F1 Mn1 O1 (P4_12_12) by GGA-PBEsol (remark: not the ground state) => net magnetization 1.3 μB/atom
Fe2 Ge1 Ni3 (P-3m1), P = 4.5 GPa by TM => net magnetization 1.0 μB/atom
Mn4Pt5 (I4/mmm) by GGA-PBEsol => net magnetization 1.8 μB/atom
FePt2Ni (P4/mmm) by GGA-PBEsol => net magnetization 1.2 μB/atom
Al1 Cu1 Fe1 (P4/nmm), parallel magnetic moments by r²SCAN => net magnetization 0.7 μB/atom
Cu3 Hf1 Rh1 Ti1 (P4mm), keeping the HfTiRhAu3 lattice by LDA => net magnetization 0.0 μB/atom
Fe1 N1 Ti1 (P4/nmm) by SCAN => net magnetization 0.9 μB/atom
Mn1 Ni1 Zn6 (I4/mmm), P = 6 GPa by r2SCAN+rVV10 => net magnetization 0.0 μB/atom
LaEu2Al6Ge6 (P-31m) by MS-PBEl => net magnetization 0.9 μB/atom
Ir1 O4 Rb4 (C2/m) by HSEsol => net magnetization 0.1 μB/atom
Ni1 Ru1 (Pm-3m), keeping the NiCu lattice by r2SCAN+SOC => net magnetization 0.0 μB/atom
Co3 Sb1 Sn2 (P4/mmm) by r²SCAN => net magnetization 0.6 μB/atom
La2 Ni17 (R-3m), keeping the La2Fe17 lattice by HSE => net magnetization 0.5 μB/atom
Cs1 F6 Re1 (R-3m) by MS2 => net magnetization 0.2 μB/atom
C6 Fe1 Mn1 N6 Rb2 (Fm-3m), under uniaxial strain of -0.5% in the [111] direction by GGA-PBEsol => net magnetization 0.1 μB/atom
Ag1 Co1 (R-3m), collinear AFM, moments changing sign from one (0001) plane to the next by HSE => net magnetization 0.0 μB/atom